Simulation summary

amorphous Ta47Lu27Hf26 oxide was studied in r2SCAN+rVV10 (remark: a learned potential made the glass), where its ρ equals 8.61 g/cm³.
Within a learned potential, melt-quenched amorphous Ga5Si14Te72.1Se8.9 (at.%) is found to have a ρ of 4.956 g/cm³, a number density of 28.038 atoms/nm³ and an average CN of 2.538.
melt-quenched amorphous As32Sb16Se52 (at.%) was studied in a learned potential, where its ρ equals 4.604 g/cm³, its number density equals 32.805 atoms/nm³ and its average CN equals 2.526.
Within r2SCAN+rVV10, melt-quenched amorphous Ag20Ga19Ge27Se34 (at.%) (remark: a learned potential made the glass) is found to have a ρ of 5.90 g/cm³.
melt-quenched amorphous Ge22Sb42Se36 (at.%) was studied in r2SCAN+rVV10 (remark: a learned potential made the glass), where its ρ equals 5.403 g/cm³, its elastic modulus (E) equals 29.943 GPa, its mean coordination number (MCN) equals 2.950, its mean bond length equals 2.653 Å and its formation energy equals -0.042 eV/atom.
melt-quenched amorphous Si0.56Mg0.44O1.115N0.296 was studied in r2SCAN+rVV10 (remark: a learned potential made the glass), where its ρ equals 2.827 g/cm³, its elastic modulus (E) equals 120.681 GPa, its mean cation coordination number equals 4.322, its mean bond length equals 1.854 Å and its formation energy equals -2.573 eV/atom.
amorphous Hf30Sr29Al21Ti20 oxide was studied in r2SCAN+rVV10 (remark: a learned potential made the glass), where its ρ equals 5.568 g/cm³, its elastic modulus (E) equals 95.128 GPa, its mean cation coordination number equals 5.803, its mean bond length equals 2.185 Å and its formation energy equals -3.456 eV/atom.
Within r2SCAN, amorphous Fe65B17P13Zr5 (remark: a learned potential made the glass) is found to have a ρ of 6.93 g/cm³.
Within r2SCAN+rVV10, amorphous Al54Hf36La10 oxide (remark: a learned potential made the glass) is found to have a ρ of 6.176 g/cm³, an elastic modulus (E) of 143.733 GPa, a mean cation coordination number of 5.462, a mean bond length of 2.025 Å and a formation energy of -3.484 eV/atom.
Within a learned potential, amorphous Si73Y27 oxide is found to have a ρ of 2.981 g/cm³, a number density of 69.147 atoms/nm³ and a mean cation coordination number of 4.610.
a-Co65Ni20P15 (at.%) was studied in r2SCAN (remark: a learned potential made the glass), where its ρ equals 8.306 g/cm³, its mean coordination number (MCN) equals 12.12, its mean bond length equals 2.477 Å and its formation energy equals -0.058 eV/atom.
melt-quenched amorphous Ge39Si24Te37 (at.%) was studied in r2SCAN+rVV10 (remark: a learned potential made the glass), where its ρ equals 4.850 g/cm³, its elastic modulus (E) equals 41.601 GPa, its mean coordination number (MCN) equals 3.257, its mean bond length equals 2.540 Å and its formation energy equals 0.103 eV/atom.
Within r2SCAN+rVV10, melt-quenched amorphous Ge14Te39Se47 (at.%) (remark: a learned potential made the glass) is found to have a ρ of 4.894 g/cm³, an elastic modulus (E) of 17.055 GPa, a mean coordination number (MCN) of 2.340, a mean bond length of 2.537 Å and a formation energy of -0.024 eV/atom.
melt-quenched amorphous (HfO2)0.734(La2O3)0.222(Y2O3)0.044 was studied in r2SCAN+rVV10 (remark: a learned potential made the glass), where its ρ equals 7.869 g/cm³, its elastic modulus (E) equals 107.567 GPa, its mean cation coordination number equals 6.437, its mean bond length equals 2.263 Å and its formation energy equals -3.766 eV/atom.
melt-quenched amorphous (TiO2)0.78(ZrO2)0.22 was studied in r2SCAN+rVV10 (remark: a learned potential made the glass), where its ρ equals 4.30 g/cm³.
a-Fe68Ga5B27 (at.%) was studied in r2SCAN (remark: a learned potential made the glass), where its ρ equals 7.23 g/cm³.